PET-OMAD-S (machine-learned potential) gives CsAuBr2I (space group I4/mmm) a C44 of 2.84 GPa and a Poisson's ratio (Voigt–Reuss–Hill average) of 0.287.

HSE06 predicts that MnCu14Al (space group P4/mmm) has an average volume per atom of 12 Å³ per atom.

r2SCAN gives a two-dimensional crystal of ScSb3Se4Te2 (+1% in-plane uniaxial strain perpendicular to the shortest lattice vector) an electron effective mass m* of 0.21 m_0.

r²SCAN+D3(BJ) predicts that Al6Se5S (space group P3m1) (under 2 GPa pressure) has a harmonic average of the effective mass of holes over crystal directions of 0.437 m_0.

PBEsol predicts that Ni2PdAuSn2 (space group P4/nmm) has a density of states N(E) averaged over approximately E_F ± 0.4 eV of 0.580 states/eV per atom.

rev-vdW-DF2 predicts that Sc2SeTe2 (space group R3m) ((0001) biaxial strain, ε = -2.4%) has an average volume per atom of 26 Å³ per atom.

r2SCAN predicts that lithium orthotantalate (space group I-43m) has a bulk modulus K of 107 GPa.

BEEF-vdW gives PdCuPSeS (space group Cmc21) (lattice fixed to that of PdCuAsSeS) a density of states N(E) averaged over approximately E_F ± 0.2 eV of 0.401 states/eV per atom.

r2SCAN predicts that TaC (space group F-43m) has a density ρ of 11.46 g/cc, a mean nearest-neighbour distance of 2.086 Å, an a of 4.818 Å and a mean C-site bond distance (CN = 4) of 2.086 Å. In experiments on TaC (Fm-3m), the density is 14.48 g/cm³ (theoretical (fully dense)).

PET-OMat-S (machine-learned potential) predicts that V6MoMn (space group Cmmm) has an average volume per atom of 13 Å³ per atom.

PBEsol predicts that Nb2Co3Cu (space group R-3m) has a bulk modulus K of 242 GPa.

WC predicts that Cd3Zn8 (space group C2/m) (lattice fixed to that of Au3Zn8) has a density of states N(E) averaged over approximately E_F ± 0.4 eV of 0.288 states/eV per atom.

r2SCAN gives AuCu4Mg3Zn (space group Fmm2) an average volume per atom of 15 Å³ per atom.

HISS predicts that La5Ga4 (space group C2/m) has a calculated bandgap energy of 0.0 eV.

r2SCAN gives Cd3ZnS3Te (space group P3m1) an a of 4.178 Å, a unit-cell parameter c of 13.84 Å, a density ρ of 4.972 g/cc, a mean nearest-neighbour distance of 2.509 Å, a minimum first-shell coordination distance d_min of Te of 2.749 Å and a longest Te–X distance (X = first-shell neighbor) of 2.815 Å.

optB88-vdW predicts that C22H25Br2NO2S2Si (space group P-1) has a harmonic average of the effective mass of holes over crystal directions of 3.587 m_0.